First-principles data

TASK gives ordered In₀.₄Al₀.₆P [C2] (remark: doubtful) an electron effective mass of 0.33 electron masses.
r2SCAN+rVV10 gives the (110) surface of TiV2Cr [P4/mmm] (8.3 Å film) a calculated band gap of 0.0 eV.
MACE-MPA-0 (machine-learned potential) gives a Ga-for-Sn substitution (Ga_Sn) in BaCu₂SnSe₄ (CBTSe) [Ama2] (1 out of 4) a substitution energy of -0.5 eV.
HSE06 predicts that C substituting for O (site 3 of 3) in MgLa2TiO6 [P21/c] (1 in 24) has a calculated widest gap near the Fermi level of 2.023 eV, a calculated gap between filled and empty levels of 2.023 eV, a net spin moment of the cell of 2 μB and a largest spin moment on one atom of 1.085 μB.
r²SCAN gives RbSeO₄F [P1̄] (remark: doubtful: it includes the strain energy of another functional's geometry) a formation energy of -0.9 eV per atom.
vdW-DF3-opt1 gives a neutral vacancy on the Se sublattice (V_Se) in TaMoS₃Se [R3m] (periodic cell with 24 atoms) (remark: doubtful: the cells may differ in a second way, such as a distortion that only some of them made, so their differences needn't come from the stated change) a density of states within about 0.4 eV of the Fermi level of 0.472 states/eV per atom.
HSE03 predicts that Ag₃SiTe₄(110) surface [Pmn2₁] (11.3 Å thick layer) (remark: doubtful: it includes the strain energy of another functional's geometry) has a surface energy of 0.1 J/m².
r²SCAN gives a neutral vacancy on the Pt sublattice (V_Pt) in Zr₂PtGa₃ [P6₃/mmc] (periodic cell with 36 atoms) a mean outward shift of the defect site's first shell of neighbours of -0.133 Å and a largest shift of a host atom of 0.149 Å.